Q: What does GGA-PBEsol give for Sb substituting for Nb in delta′-NbN (space group P63/mmc) (1 in 18)?
A: The density of states within about 0.4 eV of the Fermi level is 0.248 states/eV per atom.

Q: What does r2SCAN+rVV10 give for the (100) Ca<sub>2</sub>Ni<sub>2</sub>GaC surface (space group Immm, orthorhombic) (d<sub>slab</sub> = 6.0 Å) (remark: doubtful)?
A: The density of states within about 0.2 eV of the Fermi level is 0.475 states/eV per atom.

Task: estimate the vdW-DF3-opt1 result for the (110) surface of Ti4Ru5Sn (space group P4/mmm) (8.7 Å film).
Answer: work function 4.69 eV

Q: What does HSE give for Ba<sub>4</sub>Cu<sub>4</sub>Co<sub>2</sub>O<sub>4</sub>Se<sub>3</sub>S (space group Amm2, orthorhombic) (remark: doubtful: it includes the strain energy of another functional's geometry)?
A: The formation energy is -1.51 eV/atom.

Task: estimate the HSE03 result for a (010) film of Ta<sub>2</sub>NbP (thickness: approx. 14 Å, indexing: ordered cell).
Answer: calculated band gap 0.00 eV

Task: estimate the PET-OMat-S (machine-learned potential) result for a neutral native Te interstitial in V<sub>2</sub>Te<sub>3</sub> (space group R-3c, rhombohedral) (30-atom cell, Te-rich growth conditions).
Answer: formation energy 2.09 eV

Task: estimate the r2SCAN+SOC result for a Ru atom occupying a Te lattice site in β-TeO<sub>3</sub> (site fraction 1/8).
Answer: net spin moment of the cell 1.991 μB, largest spin moment on one atom 1.251 μB and largest orbital moment on one atom, in size 0.023 μB

Task: estimate the HSE result for the (110) Ta<sub>3</sub>In surface (space group P4/mmm, tetragonal) (d<sub>slab</sub> = 4.8 Å) (remark: doubtful: it includes the strain energy of another functional's geometry).
Answer: surface energy 2.00 J/m2